Simulation summary

crystal & space group & case & theory & remark & result \\
\hline
Al$_{0.25}$Ga$_{0.75}$N grown pseudomorphically on GaN(0001) & - & Ga atom (bonded to 3 N at 1.98 to 2.10 Å and 1 Ga at 2.67 Å; 1.8 Å from the defect's centre; 1.7 Å into the Al0.25Ga0.75N from the interface at the Ga face (0001) of GaN) at an N vacancy (charge -1; 1.0 Å into the Al0.25Ga0.75N from the interface at the Ga face (0001) of GaN) in a stack & r2SCAN ΔSCF on HSE06 geometries & atoms' shifts narrowly missed their lab check; one small model of the interface; the alloy is an ordered stand-in & core-level Ga 2p binding-energy shift (relative to the same atom without the defect) -0.85 eV \\
In-Ga-Zn oxide (amorphous, 3:1:2 metal atomic ratio) & - & nearest metal to an H on metal at an O vacancy holding one H (charge -1; with two electrons trapped on metals) & r2SCAN ΔSCF & not checked against measurements; a learned potential made the glass; without the cell's charged background, about 0.2 eV higher per unit of positive charge; most sites may ionize in a larger cell; most sites are probably less stable than at charge +1 & core-level Ga 2p binding-energy shift (relative to its element's mean in the defect-free film, mean over 4 sites where that is Ga) 0.00 eV; core-level Ga 2p binding-energy shift (relative to its element's mean in the defect-free film, lowest of 4 sites where that is Ga) -0.30 eV; core-level Ga 2p binding-energy shift (relative to its element's mean in the defect-free film, highest of 4 sites where that is Ga) 0.53 eV; core-level Zn 2p binding-energy shift (relative to its element's mean in the defect-free film, mean over 9 sites where that is Zn) 0.15 eV; core-level Zn 2p binding-energy shift (relative to its element's mean in the defect-free film, lowest of 9 sites where that is Zn) -0.44 eV; core-level Zn 2p binding-energy shift (relative to its element's mean in the defect-free film, highest of 9 sites where that is Zn) 0.49 eV \\
In-Ga-Zn oxide (amorphous, 10:1:1 metal atomic ratio) & - & Ga atom (neighbours O at 1.87, 1.91 and 1.93 Å; H at 1.55 Å; nearest metal In at 3.04 Å; 1.55 Å from the defect) at an O vacancy holding one H (charge -1; as H on metal; the missing O was bonded to 2 In and 1 Ga; nearest metals In at 1.6 Å, In at 2.1 Å, Ga at 2.4 Å, Zn at 3.6 Å and In at 3.9 Å) & LAK ΔSCF on r2SCAN geometries & not checked against measurements; a learned potential made the glass; it may ionize in a larger cell; metals trap two of the electrons, and in HSE06 such forms are almost never as stable as charge +1; without the cell's charged background, about 0.2 eV higher per unit of positive charge & core-level Ga 2p binding-energy shift (relative to its element's mean in the defect-free film) 0.32 eV \\
amorphous SiO2 on amorphous InGaZnO4 (model 2) & - & Ga atom (bonded to 3 O at 1.82 to 1.96 Å and 1 N at 1.91 Å; bonded to the added N; 4.1 Å into the amorphous InGaZnO4 from the interface) at an O vacancy with added N (charge +1; 2.2 Å into the amorphous InGaZnO4 from the interface) in a stack & r2SCAN ΔSCF on HSE06 geometries & atoms' shifts narrowly missed their lab check; one small model of the interface; includes a wider rearrangement of the stack; atoms move off their sites & core-level Ga 2p binding-energy shift (relative to the mean line inside the amorphous InGaZnO4 without the defect) 0.34 eV \\
amorphous Ga-Zn oxide (Ga:Zn = 1:1) & - & Ga atom (neighbours O at 1.81, 1.83 and 1.94 Å; H at 1.61 Å; nearest metal Ga at 3.05 Å; 1.61 Å from the defect) at an O vacancy holding two H (charge 0; as two H on metals; the missing O was bonded to 1 Ga and 2 Zn; nearest metals Ga at 1.8 Å, Zn at 2.0 Å, Zn at 2.1 Å, Zn at 2.8 Å and Zn at 3.7 Å) & r2SCAN ΔSCF & not checked against measurements; a learned potential made the glass & core-level Ga 2p binding-energy shift (relative to its element's mean in the defect-free film) 0.31 eV \\
am-Ga$_2$O$_3$ & - & Ga atom (neighbours O at 1.85, 1.86 and 1.94 Å; H at 1.49 Å; nearest metal Ga at 2.91 Å; 1.49 Å from the defect) at interstitial H (charge -1; as H on metal; nearest metals Ga at 1.5 Å, Ga at 2.5 Å, Ga at 2.8 Å, Ga at 3.2 Å and Ga at 3.4 Å) & LAK ΔSCF on r2SCAN geometries & not checked against measurements; a learned potential made the glass; usually not the lowest form at this charge; without the cell's charged background, about 0.2 eV higher per unit of positive charge & core-level Ga 2p binding-energy shift (relative to its element's mean in the defect-free film) -0.45 eV \\
zinc-blende GaAs & F-43m & Be on Ga's site next to a vacancy of As, charge +2, atom: Ga with 3 As at 2.39 to 2.40 Å, 3.0 Å from the defect & PBEsol ΔSCF on r2SCAN geometries & such values missed their lab check, which had only other elements; one k-point can split like atoms by about 0.3 eV & core-level Ga 2p binding-energy shift (relative to the perfect crystal) 0.83 eV \\
amorphous Al2O3 on β-Ga2O3(-201) & - & Ga atom (bonded to 1 H at 1.58 Å and 3 O at 1.88 to 1.93 Å; bonded to the added H; 0.2 Å into the β-Ga2O3 from the interface) at interstitial H (charge -1; 1.1 Å into the amorphous Al2O3 from the interface) in a stack & PBEsol ΔSCF on HSE06 geometries & atoms' shifts narrowly missed their lab check; one small model of the interface; the glass has partly ordered & core-level Ga 2p binding-energy shift (relative to the same atom without the defect) -1.14 eV; initial-state part of the Ga 2p shift (relative to the same atom without the defect) -0.90 eV; final-state (screening) part of the Ga 2p shift (relative to the same atom without the defect) -0.24 eV \\
In-Ga-Zn oxide (amorphous, 3:2:1 metal atomic ratio) & - & Ga atom (with a share of the trapped electrons; neighbours O at 1.88, 1.90 and 1.94 Å; H at 1.96 Å; nearest metal In at 2.74 Å; 1.61 Å from the defect) at an O vacancy holding one H (charge -1; as H on metal; the missing O was bonded to 2 In and 2 Ga; nearest metals Ga at 1.6 Å, In at 2.1 Å, Ga at 2.2 Å, In at 2.8 Å and Zn at 3.4 Å) & r2SCAN ΔSCF & not checked against measurements; a learned potential made the glass; it may ionize in a larger cell; metals trap two of the electrons, and in HSE06 such forms are almost never as stable as charge +1; without the cell's charged background, about 0.2 eV higher per unit of positive charge & core-level Ga 2p binding-energy shift (relative to its element's mean in the defect-free film) -0.43 eV \\
In-Ga-Zn oxide (amorphous, 1:4:1 metal atomic ratio) & - & Ga atom (neighbours O at 1.89, 1.93, 2.02 and 2.05 Å; H at 1.56 Å; nearest metal Ga at 3.01 Å; 1.56 Å from the defect) at interstitial H (charge -1; as H on metal; nearest metals Ga at 1.6 Å, Zn at 2.7 Å, Ga at 3.1 Å, Ga at 3.2 Å and Zn at 3.3 Å) & HSE06 ΔSCF on r2SCAN geometries & not checked against measurements; a learned potential made the glass; usually not the lowest form at this charge; without the cell's charged background, about 0.2 eV higher per unit of positive charge & core-level Ga 2p binding-energy shift (relative to its element's mean in the defect-free film) -0.79 eV \\
In-Ga-Zn oxide (amorphous, 2:3:1 metal atomic ratio) & - & Ga atom (neighbours O at 1.83, 1.91, 1.92 and 1.99 Å; H at 1.76 Å; nearest metal Ga at 2.93 Å; 1.76 Å from the defect) at an O vacancy holding one H (charge -1; as H on metal; the missing O was bonded to 1 In, 2 Ga and 1 Zn; nearest metals Zn at 1.6 Å, Ga at 2.0 Å, Ga at 2.1 Å, In at 2.5 Å and Ga at 2.9 Å) & r2SCAN ΔSCF & not checked against measurements; a learned potential made the glass; it may ionize in a larger cell; metals trap two of the electrons, and in HSE06 such forms are almost never as stable as charge +1; without the cell's charged background, about 0.2 eV higher per unit of positive charge & core-level Ga 2p binding-energy shift (relative to its element's mean in the defect-free film) -0.38 eV \\
Al$_2$O$_3$-covered Al$_{0.25}$Ga$_{0.75}$N(0001) & - & Ga atom (bonded to 3 N at 1.97 to 2.02 Å; 1.9 Å from the defect's centre; 3.4 Å into the Al0.25Ga0.75N from the interface at the Ga face (0001) of Al0.25Ga0.75N) at an N vacancy (charge 0; spin moment 1 μB; 4.0 Å into the Al0.25Ga0.75N from the interface at the Ga face (0001) of Al0.25Ga0.75N) in a stack & PBEsol ΔSCF on HSE06 geometries & atoms' shifts narrowly missed their lab check; one small model of the interface; the glass has partly ordered; the mean of any spin-split line & core-level Ga 2p binding-energy shift (relative to the mean line inside the Al0.25Ga0.75N without the defect) -0.27 eV \\